Simulation summary

Formula; Symmetry; Case; Theory; Remark; Result
trigonal AlAgTe2; P3m1, trigonal; (11-20) surface, 4.4-Å-thick slab; PBE; -; EA 3.28 eV
orthorhombic ordered Si1.5Ge0.5C; C2221, orthorhombic; (110) surface, 13.6-Å-thick slab; PBE; -; IP 4.58 eV
cubic SnNb3; Pm-3m, cubic; (111) surface, 7.2-Å-thick slab; PBEsol; doubtful: the k-mesh, or the interpolation on it, may be too coarse; average DOS within approximately ±0.2 eV of the Fermi level 1.300 states/eV per atom
tetragonal WCaPbBaO6; I-4, tetragonal; -; r2SCANh; -; calculated band gap 3.83 eV